DFT results

Compound, Space group, Case, Method, Result
HfZrO4, "Pc, monoclinic", -1% biaxial strain in the (100) plane, LDA, "energy relative to the unstrained cell 3.001 meV/atom; mean in-plane stress, positive in tension -4.058 GPa"
TaNbN2, C2/m, "-2.4% uniaxial strain along [100], other dimensions held", CHGNet 0.3.0 (machine-learned potential), "energy relative to the unstrained cell 6.042 meV/atom; uniaxial stress, positive in tension -7.558 GPa"
Mg2TiSn3O10, Cm, +0.75% biaxial strain in the (001) plane, LDA, "energy relative to the unstrained cell 1.244 meV/atom; mean in-plane stress, positive in tension 2.426 GPa"
WSeTe, "P-6m2, hexagonal", -1.5% biaxial strain in the (0001) plane, MACE-MPA-0+D3(BJ) (machine-learned potential), "energy relative to the unstrained cell 5.151 meV/atom; mean in-plane stress, positive in tension -2.446 GPa"
Co3NiSi4, R3, -2% biaxial strain in the (0001) plane, PET-OMAD-S (machine-learned potential), "energy relative to the unstrained cell 11.39 meV/atom; mean in-plane stress, positive in tension -8.796 GPa"
Sb2Se2Te, "R-3m, rhombohedral", +2% biaxial strain in the (0001) plane, LDA, "energy relative to the unstrained cell 5.355 meV/atom; mean in-plane stress, positive in tension 1.642 GPa"
Ce2Ru3Pt3B4, "P6/mmm, hexagonal", "+1.5% uniaxial strain along [0001], other dimensions held", PBEsol, "energy relative to the unstrained cell 2.975 meV/atom; uniaxial stress, positive in tension 4.314 GPa"
Hf2ZrTiN4Br4, -, "sheet, +2.25% biaxial strain in its plane", r²SCAN, "energy relative to the unstrained cell 13.57 meV/atom; mean in-plane stress, positive in tension 4.015 N/m"
TaNbP2, Imm2, +3% uniaxial strain along [010], WC, "energy relative to the unstrained cell 10.62 meV/atom; uniaxial stress, positive in tension 7.072 GPa"
Mg3Ti2O7, Cmc21, +1.2% biaxial strain in the (001) plane, rigid-ion Morse (force field), "energy relative to the unstrained cell 2.858 meV/atom; mean in-plane stress, positive in tension 3.634 GPa"
In2Ga4P5As, "Cm, monoclinic", "-3.6% uniaxial strain along [100], other dimensions held", PET-OMAD-S+D3(BJ) (machine-learned potential), "energy relative to the unstrained cell 11.73 meV/atom; uniaxial stress, positive in tension -4.895 GPa"
In3GaSe4, I422, +2.4% biaxial strain in the (110) plane, PET-MAD-S 1.6 (machine-learned potential), "energy relative to the unstrained cell 5.620 meV/atom; mean in-plane stress, positive in tension 1.336 GPa"
brookite TiO2, "Pbca, orthorhombic", -1.5% uniaxial strain along [010], SevenNet-l3i5 (machine-learned potential), "energy relative to the unstrained cell 1.255 meV/atom; uniaxial stress, positive in tension -2.434 GPa"
TaNb3C2N2, Pmm2, -0.75% biaxial strain in the (100) plane, PBE, "energy relative to the unstrained cell 2.545 meV/atom; mean in-plane stress, positive in tension -4.865 GPa"
L11 CoPt, -, -4.5% uniaxial strain along [0001], MEAM (force field), "energy relative to the unstrained cell 20.68 meV/atom; uniaxial stress, positive in tension -10.68 GPa"
LaLuO3, "P3m1, trigonal", "-2.4% biaxial strain in the (0001) plane, other dimensions held", SCAN, "energy relative to the unstrained cell 21.32 meV/atom; mean in-plane stress, positive in tension -10.37 GPa"
NbSiC2, "P6_3mc, hexagonal", -0.8% uniaxial strain along [11-20], PET-OMat-S (machine-learned potential), "energy relative to the unstrained cell 0.616 meV/atom; uniaxial stress, positive in tension -2.076 GPa"
Na5LiF6, "C2/m, monoclinic", -0.5% uniaxial strain along [100], PBEsol, "energy relative to the unstrained cell 0.074 meV/atom; uniaxial stress, positive in tension -0.414 GPa"
HgS, "P6_3mc, hexagonal", -1% biaxial strain in the (10-10) plane, SevenNet-l3i5+D3(BJ) (machine-learned potential), "energy relative to the unstrained cell 0.923 meV/atom; mean in-plane stress, positive in tension -0.566 GPa"
In3AlSb4, "R3m, rhombohedral", "+4.5% biaxial strain in the (0001) plane, other dimensions held", PET-OMat-S (machine-learned potential), "energy relative to the unstrained cell 38.16 meV/atom; mean in-plane stress, positive in tension 3.479 GPa"
W3MoS4Se4, "Cm, monoclinic", +4.5% shear strain between [001] and [010], PBE+D3(BJ), energy relative to the unstrained cell 10.29 meV/atom; shear stress 3.927 GPa
C, -, "sheet, +0.8% biaxial strain in its plane", WC, "energy relative to the unstrained cell 3.276 meV/atom; mean in-plane stress, positive in tension 3.294 N/m"
Li2GaAlO4, C2/m, "+2% biaxial strain in the (001) plane, other dimensions held", PBE+D3, "energy relative to the unstrained cell 6.369 meV/atom; mean in-plane stress, positive in tension 5.689 GPa"
MgZn5O6, "P3m1, trigonal", -1.5% biaxial strain in the (10-10) plane, PET-OMAD-S (machine-learned potential), "energy relative to the unstrained cell 2.910 meV/atom; mean in-plane stress, positive in tension -2.604 GPa"